{"formula": "hexagonal ScAl₃C₃", "sg": "P6₃/mmc", "xc": "DFT-r2SCAN", "formation enthalpy [eV/atom]": -0.56}
{"formula": "Sb4SeS", "sg": "P3m1", "xc": "rev-vdW-DF2", "formation enthalpy [eV/atom]": -0.13}
{"formula": "trigonal Ge₅C", "sg": "P3m1", "xc": "LAK", "formation enthalpy [eV/atom]": 0.46}
{"formula": "monoclinic Sc₃In₂Al₃N₈", "sg": "C2/m", "case": "C2/m ordered phase, 33% dissimilar pairs", "xc": "DFT (LDA)", "remark": "doubtful: it includes the strain energy of another functional's geometry", "formation enthalpy [eV/atom]": -1.38}
{"formula": "PdPt3Si4", "sg": "Amm2", "xc": "MACE-MPA-0 (machine-learned potential)", "formation enthalpy [eV/atom]": -0.58}
{"formula": "monoclinic HfSn₃O₈", "sg": "P2/m", "xc": "MACE-MPA-0 (machine-learned potential)", "formation enthalpy [eV/atom]": -2.29}
{"formula": "cubic NaS (sodium disulfide)", "sg": "F4̄3m", "xc": "revPBE", "remark": "doubtful: it includes the strain energy of another functional's geometry", "formation enthalpy [eV/atom]": -0.09, "lab value": "Na2S2 (P-62m): formation enthalpy -94.9 kcal/mol (298 K)"}
{"formula": "TiCo2Bi", "sg": "Fm-3m", "xc": "DFT-PBE", "formation enthalpy [eV/atom]": 0.07}